hybrid DFT (HSE06) gives Fe on Ti's site in rutile TiO2 [P42/mnm] (charge 0, spin 2, about D2h symmetry, nucleus: Fe with 6 O at 1.87 to 2.06 Å, part of the defect and with the most spin) an atomic spin population (Voronoi partitioning) of 3.601 electrons, a N_s↑ − N_s↓ in the atom's PAW sphere of 0.020 electrons, a p-projected spin magnetization within the atom's PAW sphere of 0.025 electrons and a d-projected spin magnetization within the atom's PAW sphere of 3.534 electrons.

rev-vdW-DF2 gives Na_In in free-standing monolayer InSe (remark: the same atoms are lower as another defect; such values missed their lab check) a (0/-1) charge transition level above the VBM of 1.18 eV, a (0/-1) charge transition level below the CBM of 0.28 eV, a charge-state transition energy E(0/-1) on the absolute vacuum scale of -4.97 eV, a (+2/0) charge transition level above the VBM of -0.29 eV, a (+2/0) charge transition level below the CBM of 1.75 eV and a charge-state transition energy E(+2/0) on the absolute vacuum scale of -6.45 eV.

LAK on r²SCAN geometries predicts that an O atom (bonded to 2 Ga and 1 Zn; 3.93 Å from the defect) at interstitial H (charge +1; as a hydroxyl; nearest metals Ga at 2.4 Å, Zn at 2.5 Å, Zn at 2.6 Å, Ga at 2.8 Å and Zn at 3.1 Å) in amorphous Ga-Zn oxide (Ga:Zn = 1:2) (remark: such values missed their lab check; a learned potential made the glass) has a C_Q (e²qQ/h) of ¹⁷O of 4.60 MHz.

DFT (r2SCAN) gives the P_i defect in Ru [P6_3/mmc, hexagonal] (P at its preferred site, with 6 Ru in its coordination shell) a Bader charge on P of 0.21 e and a phosphorus atomic volume V from Bader partitioning of 9.1 Å^3.

DFT (r2SCAN) predicts that the H_i defect in TiSi [Pnma, orthorhombic] (most favorable position, H surrounded by 4 Ti and 4 Si atoms) has a minimum H-Ti distance of 1.96 angstrom, a minimum H-Si distance of 2.41 angstrom and a distance between the H atom and the closest Ti site of the perfect lattice of 1.99 angstrom.

DD-PBE0 on HSE06 geometries predicts that the Ti_Si defect in Si (charge -1, spin 1/2, about D2d symmetry, nucleus: Si with 4 Si at 2.35 to 2.36 Å, 7.71 Å from the atom with the most spin, mean of 4 alike) (remark: sensitive to the k-mesh) has an atomic spin population (Voronoi partitioning) of -0.001 electrons.

r²SCAN+rVV10 gives bis(cyclopentadienyl)dihydridomolybdenum adsorbed on a full inhibitor layer of bis(dimethylamino)dimethylsilane (bound by SiMe2(NMe2)2 + H* → SiC4H12N* + C2H7N; 2.1 per nm²), less one molecule per cell, on amorphous SiO2 with 4.1 OH per 100 Å² of surface (surface cell area 1.45 nm²) (remark: not checked against measurements; one patch of a glass that a learned potential made; the reference layer relaxed to a lower form; the slab has a lower form) a molecular ΔE_ads (negative for binding) of -0.74 eV.

ωB97M-V/SMD//B3LYP-D4 gives the second transition state in the aqueous oxidation of the Si-H bond of Si(GeH3)2(SiH3)-H (a cluster model of SiGe) by H2O2 (3 further explicit waters, etchant at 1 mol/L, multistep oxidation; at this point: H-O forms, Si-H breaks and O-O breaks) a Wiberg index of the scissile Si–H bond to the leaving group of 0.70, an IAO atomic charge at the Si centre of 0.41 e and a net atomic charge of the leaving H from IAO population analysis of -0.10 e.

DFT (r2SCAN) gives tellurium-doped silicon (Fd-3m) with a substitutional dopant concentration of 9.2×10²⁰ cm⁻³ (1.85 at.%) (periodically repeated neutral dopants, lattice constants fixed at the undoped r2SCAN values) a mean linear strain ε_lin if the fixed-cell constraint were released of 0.304 % and a linear lattice strain per unit dopant concentration of 3.31 Å^3.

ωB97M(2)//PBE0-D3(BJ) predicts that the gas-phase reaction Nb(NMe2)5 → NbH(NMe2)4 + MeN=CH2 (remark: not checked against measurements) has an enthalpy change of the reaction at 298 K of 160.1 kJ/mol.

DFT (r2SCAN) gives Mg2Ir5ZnB2 [P4/mbm] (r2SCAN structure) an areal ballistic conductance for transport normal to the (001) plane of 0.834 ×10¹⁵ S/m², an areal ballistic conductance for transport normal to the (100) plane of 0.421 ×10¹⁵ S/m², an areal ballistic conductance for transport normal to the (110) plane of 0.393 ×10¹⁵ S/m², an areal ballistic conductance for transport normal to the (101) plane of 0.809 ×10¹⁵ S/m² and an areal ballistic conductance for transport normal to the (111) plane of 0.789 ×10¹⁵ S/m².

DFT (r2SCAN) gives zinc blende GaN co-doped with 16.7% Ca and 8.33% Ta on the cation sites (zero external stress, random alloy modelled by one Ga36Ca8Ta4N48 SQS) (remark: not checked against measurements) a unit-cell dimension a of 4.651 angstrom.

RPBE//PBE0-D3(BJ) gives the gas-phase reaction Zr(N(CH3)2)3Cp → Zr(CH3NCH2)(N(CH3)2)Cp + HN(CH3)2 (remark: the same calculation in ωB97M-V missed its lab check on main-group barriers; the saddle lies below the separated products) an Eyring activation enthalpy at 298 K (single step) of 114.8 kJ/mol.

rev-vdW-DF2 predicts that the reaction Al(N(CH3)2)(EtCp)* → Al(EtCp)* + N(CH3)2* on Al/Co-terminated CoAl(110) (remark: this method puts whole depositions too far uphill) has a Δ_rE for separately adsorbed species of 0.13 eV.

hybrid DFT (HSE06) gives the oxygen vacancy with 2 neighboring O replaced by 2 N near the interface between amorphous SiO2 and amorphous InGaZnO4 (model 2) (0.5 Å deep in a-InGaZnO4, measured from interface 2) (remark: one site in one model; the defect moves or rebonds away from this site) a M_tot (spin) for charge state +3 of 1 Bohr magnetons and a Hirshfeld spin population of the most spin-polarized atom, N, charge state +3 of 0.55 Bohr magnetons.

LAK + Boltzmann transport with a constant mean free path predicts that GaNiZr [P-62m, hexagonal] (structure optimized with r2SCAN) (remark: the same calculation in r2SCAN missed its lab check; so anisotropic that a polycrystal's value can lie far from the mean; numerically unsure, as it hardly conducts in one direction) has an ordinary R_H at 295 K (H ∥ a, low-field limit, negative if electron-like) of -0.202 ×10⁻¹⁰ m³/C, a 295 K low-field ordinary Hall coefficient (B along c, electrons negative, holes positive) of 34.3 ×10⁻¹⁰ m³/C and an ordinary ⟨R_H⟩ (295 K, B → 0, orientation average) of 11.3 ×10⁻¹⁰ m³/C.